{"formula": "Li3NdTb2Se6", "sg": "C2/m, No. 12", "xc": "DFT (r2SCAN)", "electron mass (along b) [m_e]": 0.42, "electron mass (along a) [m_e]": 0.42, "electron mass (normal to the ab plane) [m_e]": 0.52}
{"formula": "β-SiB3", "xc": "DFT (r2SCAN)", "electron mass (along b) [m_e]": 0.34, "electron mass (along c) [m_e]": 0.88, "electron mass (along a) [m_e]": 1.2}
{"formula": "TlDyS2", "sg": "R-3m", "xc": "r²SCAN+rVV10", "electron mass (in the ab plane) [m_e]": 1.2, "electron mass (along c) [m_e]": 0.73}
{"formula": "Rb2Li2ThS4", "sg": "C2/m, No. 12", "xc": "r²SCAN+rVV10", "electron mass (along b) [m_e]": 0.67, "electron mass (along c) [m_e]": 0.67, "electron mass (normal to the bc plane) [m_e]": 21}